Task: estimate the PBEsol result for HfSnO4 in Cmmm, no. 65 (-1% uniaxial strain along [010]).
Answer: electron effective mass 0.33 m_0

Q: What does PBE give for RuCoNiSi6 in P3m1, no. 156 (+1.5% biaxial strain in the (0001) plane)?
A: The strain component in the direction normal to (0001) is -1.278 %.

Q: What does PBEsol give for siderite (iron(II) carbonate) (+2% biaxial strain in the (11-20) plane)?
A: The calculated Eg is 0.00 eV.

Task: estimate the PBEsol result for Ba3WS6 in Fm-3m (at 1.5 GPa).
Answer: atomic volume 27.3 Å3/atom

Task: estimate the rev-vdW-DF2 result for AlB5Sb6 in Amm2 (remark: doubtful: it includes the strain energy of another functional's geometry).
Answer: formation energy 0.88 eV per atom

Task: estimate the PBE result for Cd3SSe2 in I4/mmm.
Answer: atomic volume 23.1 Å3/atom

Task: estimate the PBEsol result for BaCaZr2O6 in I-42m, no. 121 (on the lattice of BaSrZr2O6).
Answer: electron effective mass 0.90 m_0

Task: estimate the r²SCAN result for TiMoSe4 in P-6m2, no. 187.
Answer: calculated Eg 0.00 eV